Calculated properties

Q: What does HSE06 hybrid DFT give for V_O near the a-La2O3/a-HfO2 interface (4.1 Å deep in the a-HfO2 layer measured from interface 2, bonded to 3 Hf) (remark: one site in one model; this method missed its lab check)?
A: The isotropic HFCC (177Hf) of the atom with the largest spin population, charge state -1 is -40.5 MHz.

Q: What does HSE06 hybrid DFT give for interstitial H near the interface of orthorhombic Hf0.5Zr0.5O2(100) on amorphous SiO2 (1.8 Å into the amorphous SiO2 from interface 1, bonded to 1 O at charge +1, bonded to 1 Si at charge -1) (remark: one site in one model; the H stays a proton, with its electrons on the stack's own atoms; this method missed its lab check)?
A: The isotropic HFCC (177Hf) of the atom with the largest spin population, charge state 0 is 325.9 MHz.

Task: estimate the HSE06 hybrid DFT result for V_O with 2 added H near the a-HfO2/a-SiO2 interface (2.0 Å from interface 1 on the amorphous HfO2 side) (remark: one site in one model; the passivant doesn't stay bonded at the defect; the defect moves or rebonds away from this site; this method missed its lab check).
Answer: isotropic HFCC (177Hf) of the atom with the largest spin population, charge state +3 48.2 MHz